Simulation summary

With DFT (r2SCAN), we obtain for the neutral Au vacancy (V_Au) (next to 1 Ag, 8 Au and 3 Zr) in Zr-Au-Ag compound ZrAu6Ag (C2/m, no. 12) (32-atom cell) a mean outward shift of the defect site's first shell of neighbours of -0.057 Å and a largest shift of a host atom of 0.129 Å. With DFT (r2SCAN), we obtain for the neutral Sr vacancy (V_Sr) (site 2 of 4) in strontium bismuth oxide (Sr10Bi4O3) (I4/mmm, no. 139) (34-atom cell) a mean outward shift of the defect site's first shell of neighbours of 0.387 Å and a largest shift of a host atom of 0.545 Å. Calculations on a neutral In-on-Ag antisite in La3RhAg2In3 (P31m) (27-atom cell) with DFT (r2SCAN) yield a mean outward shift of the defect site's first shell of neighbours of 0.042 Å and a largest shift of a host atom of 0.089 Å. With r2SCAN+D3(BJ), we obtain for neutral antisite Se on the S sublattice (Se_S) (site 1 of 4) in Sn5S8Se2 (P-3m1, no. 164) (45-atom cell) a mean outward shift of the defect site's first shell of neighbours of 0.036 Å and a largest shift of a host atom of 0.041 Å. Calculations on a neutral S vacancy (site 1 of 4) in GeSb2S4 (R3m) (28-atom cell) with rev-vdW-DF2 (remark: doubtful: the cell, or its vacuum, may be too small for this result) yield a mean outward shift of the defect site's first shell of neighbours of 0.094 Å and a largest shift of a host atom of 0.898 Å. With DFT (r2SCAN), we obtain for the neutral Sb vacancy (V_Sb) in strontium platinum antimonide (SrPtSb) (P-6m2, no. 187) (24-atom cell) a mean outward shift of the defect site's first shell of neighbours of 0.156 Å and a largest shift of a host atom of 0.156 Å. Calculations on the neutral Ge vacancy (V_Ge) in TaWGe2Si2 (P4/mmm, no. 123) (24-atom cell) with DFT (r2SCAN) yield a mean outward shift of the defect site's first shell of neighbours of -0.024 Å and a largest shift of a host atom of 0.113 Å. Calculations on neutral antisite Te on the In sublattice (Te_In) (next to 3 S and 3 Te) in In2Ga2STe3 (R3m, no. 160) (32-atom cell) with DFT (r2SCAN) yield a mean outward shift of the defect site's first shell of neighbours of 0.189 Å and a largest shift of a host atom of 0.368 Å. Calculations on neutral antisite Ca on the La sublattice (Ca_La) (site 1 of 2) in Ca-La-Ag compound CaLa4Ag5 (P4/mmm, no. 123) (40-atom cell) with DFT (r2SCAN) yield a mean outward shift of the defect site's first shell of neighbours of -0.014 Å and a largest shift of a host atom of 0.065 Å. With DFT (r2SCAN), we obtain for the neutral Nb vacancy (V_Nb) (site 3 of 5) in Ta-Nb compound Ta2Nb9 (C2/m, no. 12) (33-atom cell) a mean outward shift of the defect site's first shell of neighbours of -0.108 Å and a largest shift of a host atom of 0.156 Å. With r2SCAN+D3(BJ), we obtain for a neutral Se vacancy (site 2 of 5) in Sb2SnSe5 (P1) (32-atom cell) a mean outward shift of the defect site's first shell of neighbours of -0.370 Å and a largest shift of a host atom of 0.709 Å. Calculations on the neutral N vacancy (V_N) (site 3 of 6) in Hf6ZrCN6 (R3m, no. 160) (56-atom cell) with DFT (r2SCAN) yield a mean outward shift of the defect site's first shell of neighbours of 0.022 Å and a largest shift of a host atom of 0.036 Å. With DFT (r2SCAN), we obtain for the neutral Ge vacancy (V_Ge) (site 2 of 3) in barium germanide (BaGe6) (P21/m, no. 11) (28-atom cell) a mean outward shift of the defect site's first shell of neighbours of -0.219 Å and a largest shift of a host atom of 0.787 Å. With rVV10, we obtain for a neutral Sn vacancy (site 3 of 3) in Sn3PtS5Te3 (Cm) (24-atom cell) a mean outward shift of the defect site's first shell of neighbours of -0.385 Å and a largest shift of a host atom of 2.345 Å. Calculations on the neutral Ti vacancy (Vac_Ti) (site 3 of 3) in Ti3VSi2Ge2 (Pmmm, no. 47) (32-atom cell) with DFT (r2SCAN) yield a mean outward shift of the defect site's first shell of neighbours of -0.053 Å and a largest shift of a host atom of 0.096 Å. With DFT (r2SCAN), we obtain for the neutral Pd vacancy (V_Pd) in Pd-Ni compound Pd2Ni (I4/mmm, no. 139) (27-atom cell) a mean outward shift of the defect site's first shell of neighbours of -0.044 Å and a largest shift of a host atom of 0.049 Å. Calculations on neutral antisite Sn on the Sb sublattice (Sn_Sb) in gold tin antimonide (Au5Sn2Sb2) (C2/m, no. 12) (27-atom cell) with DFT (r2SCAN) yield a mean outward shift of the defect site's first shell of neighbours of -0.022 Å and a largest shift of a host atom of 0.140 Å. Calculations on neutral antisite Rh on the Mo sublattice (Rh_Mo) (site 3 of 3) in Mo-Rh compound Mo3Rh5 (Amm2, no. 38) (32-atom cell) with DFT (r2SCAN) yield a mean outward shift of the defect site's first shell of neighbours of -0.006 Å and a largest shift of a host atom of 0.052 Å. With DFT (r2SCAN), we obtain for a neutral Ti-on-La antisite in LaTi2Rh2 (I4/mmm) (25-atom cell) a mean outward shift of the defect site's first shell of neighbours of -0.057 Å and a largest shift of a host atom of 0.081 Å. With DFT (r2SCAN), we obtain for the neutral Mg vacancy (V_Mg) (site 1 of 2) in magnesium copper nickel oxide (Mg5CuNi2O8) (P4/mmm, no. 123) (32-atom cell) (remark: doubtful) a mean outward shift of the defect site's first shell of neighbours of 0.142 Å and a largest shift of a host atom of 0.229 Å. Calculations on a neutral Se vacancy (site 1 of 2) in Pb4SSe3 (Imm2) (32-atom cell) with DFT (PBEsol) (remark: doubtful: the k-mesh, or the interpolation on it, may be too coarse) yield a mean outward shift of the defect site's first shell of neighbours of -0.070 Å and a largest shift of a host atom of 0.161 Å. With DFT (r2SCAN), we obtain for the neutral Fe vacancy (V_Fe) in thallium iron sulfide (TlFeS2) (C2/m, no. 12) (32-atom cell) (remark: doubtful) a mean outward shift of the defect site's first shell of neighbours of 0.162 Å and a largest shift of a host atom of 0.286 Å. Calculations on the neutral As vacancy (V_As) in cesium gold arsenide (Cs2AuAs) (Cmcm, no. 63) (32-atom cell) with DFT (r2SCAN) yield a mean outward shift of the defect site's first shell of neighbours of -0.156 Å and a largest shift of a host atom of 0.385 Å. With DFT (r2SCAN), we obtain for neutral antisite Bi on the Mg sublattice (Bi_Mg) (site 3 of 5) in Mg-In-Bi compound Mg14InBi (P4/mmm, no. 123) (32-atom cell) a mean outward shift of the defect site's first shell of neighbours of 0.061 Å and a largest shift of a host atom of 0.189 Å.